First-principles data

ordered In$_{0.5}$Al$_{0.5}$As$_{0.375}$Sb$_{0.625}$ (space group #8), neutral point defect $\mathrm{V_{Al}}$ (next to 2 As and 2 Sb), 32-atom supercell, referenced to the pure elements / DFT-LDA / formation energy E$_f$: 2.8 eV